Crystal; Space group; Case; Method; Remark; Result
orthorhombic O₄PdTe; Cmmm, no. 65; (111)-oriented surface; r2SCAN meta-GGA; -; E_surf 0.57 J/m2
IrGe4As3; P1; -; r²SCAN+rVV10; -; "density ρ 7.41 g/cm^3; energy relative to competing phases 45 meV per atom; crystal binding energy relative to isolated atoms 4.33 eV/atom"
orthorhombic ErNiSc; Pnma, no. 62; hydrogen interstitial; BEEF-vdW; 4f moments left out; "H–host binding energy for a single guest atom 0.55 eV; relaxation volume of one H interstitial 2.2 Å³; M_tot(host cell + one H atom) − M_tot(host cell) 0.00 μB"
Sc3IrS6; Fdd2; (100) surface, slab: large; the study of adsorption in HSE06+D4 (starting from r²SCAN+rVV10's structures); -; adsorption energy ΔE_H calculated with HSE06+D4 0.01 eV